Computed values

1. wurtzite aluminum nitride in P63mc, H interstitial defect adjacent to substitutional Ti on the Al site, charge -2, spin 1, about Cs symmetry, nucleus: Al with 4 N at 1.80 to 1.91 Å, 3.15 Å from the atom with the most spin, mean of 2 alike: PBEsol on HSE06 geometries (remark: the isotropic part lacks core polarization) ²⁷Al Fermi contact coupling A_iso 20.5 MHz, axial part b of the aluminum-27 hyperfine interaction (A∥ = A_iso + 2b) 0.73 MHz
2. HfSiO4 (hafnium silicate) in I41/amd, substitutional P on the Si site adjacent to substitutional Al on the Si site, charge -1, spin 1/2, about C1 symmetry, nucleus: Al with 4 O at 1.72 to 1.73 Å, part of the defect, 3.75 Å from the atom with the most spin: DD-PBE0 on HSE06 geometries (remark: this charge is never the stable one; the isotropic part lacks core polarization) ²⁷Al Fermi contact coupling A_iso -0.19 MHz, axial part b of the aluminum-27 hyperfine interaction (A∥ = A_iso + 2b) 0.25 MHz
3. alpha-Al2O3 in R-3c, interstitial Ni, charge +1, spin 1/2, about Ci symmetry, nucleus: Al with 6 O at 1.83 to 1.99 Å, 3.7 Å from the atom with the most spin, mean of 2 alike: HSE06 hybrid DFT (remark: the isotropic part lacks core polarization) ²⁷Al Fermi contact coupling A_iso -1.35 MHz, axial part b of the aluminum-27 hyperfine interaction (A∥ = A_iso + 2b) 0.35 MHz
4. monoclinic zirconia, substitutional N on the O site adjacent to substitutional Al on the Zr site, charge -1, spin 1/2, on the O site with 3 Zr at a mean 2.09 Å, about C1 symmetry, nucleus: Al with 5 O at 1.86 to 2.10 Å and 1 N at 2.00 Å, part of the defect, 2.0 Å from the atom with the most spin: r²SCAN on HSE06 geometries (remark: this charge is never the stable one; the isotropic part lacks core polarization) ²⁷Al Fermi contact coupling A_iso -34.4 MHz, axial part b of the aluminum-27 hyperfine interaction (A∥ = A_iso + 2b) 0.49 MHz